{"formula": "Ge3Li2Mg", "sg": "Cmcm", "xc": "r2SCAN+rVV10", "volume [Å³/atom]": 18.5}
{"formula": "Y5Ni2Rh3", "sg": "R-3m", "xc": "r2SCAN meta-GGA", "volume [Å³/atom]": 19.7}
{"formula": "Sr4Ti4O11", "sg": "P4/mmm", "xc": "r2SCAN meta-GGA", "volume [Å³/atom]": 12.6}
{"formula": "Na2PdS2", "sg": "Cmc2_1", "xc": "DFT (PBEsol)", "volume [Å³/atom]": 19.7}